Q: What does r²SCAN+rVV10 give for the band of the rock of CH3 bonded to N (mixed with the antisymmetric N-C stretch of CH3 bonded to N; the 2nd highest in wavenumber of 4 such; 3 modes per cell) at the reacting site after the step N-H* + HfCp(NMe2)3 → N-Hf(C5H5)(NMe2)2* + HNMe2 on β-Si3N4(0001) with 6.0 NH2 and 6.0 NH per nm² (1.5 nm² cell) (remark: not checked against measurements; the product may have lower forms)?
A: The infrared intensity (per cell, field normal to the surface) is 4.2 km/mol.

Q: What does PBEsol give for the band of the C-H stretch of CH bonded to two C (5 modes per cell) at the reacting site after the step O-H* + SiPh(OMe)3 → O-SiPh(OMe)2* + MeOH on alpha-cristobalite SiO2 (101) surface carrying 4.9 × 10¹⁴ single silanols/cm² (simulation cell of 1.6 nm²) (remark: not checked against measurements; the product may have lower forms)?
A: The infrared intensity (per cell, field normal to the surface) is 10 km/mol.